First-principles data

Q: What does r²SCAN give for an O atom (bonded to 1 In, 1 Ga and 2 Zn; 2.81 Å from the defect) at an O vacancy (charge +2; the missing O was bonded to 1 In and 2 Ga; nearest metals Ga at 2.4 Å, Zn at 2.7 Å, Ga at 2.7 Å, In at 2.8 Å and Zn at 2.8 Å) in a-InGaZnO₄ cooled at a rate of 3 × 10¹² K/s (remark: not checked against measurements; a learned potential made the glass; without the cell's charged background, about 0.2 eV higher per unit of positive charge; with the core hole its sign may differ)?
A: The initial-state O 1s core-level binding energy shift relative to the O average in the defect-free film is 0.62 eV and the initial-state O 1s core-level binding energy shift relative to the same atom in the defect-free structure is 0.17 eV.